- Ba1 Ca2 O1 Sb2 Sr1 in I4mm: SevenNet-l3i5 (machine-learned potential) VRH shear modulus G 19.74 GPa, isotropic Young's modulus in the Voigt–Reuss–Hill (VRH) scheme 51.15 GPa, single-crystal elastic constant C11 75.04 GPa, single-crystal elastic constant C12 40.51 GPa, single-crystal elastic constant C13 24.48 GPa, single-crystal elastic constant C33 55.88 GPa
- Ag1 Cu7 in P-6m2: GFN1-xTB (tight binding) V/N 16 Å3/atom
- Mg1 Pd2 in Pnma: HSE06 V/N 15 Å3/atom
- Cd1 F6 Mo1 in R-3: GGA-PBEsol calculated density 4.477 g/cm3, mean nearest-neighbour distance 1.987 angstrom, lattice parameter along the a axis 5.295 angstrom, cell length c 14.77 angstrom, mean bond length between the Cd site and its 6 nearest neighbours 2.223 angstrom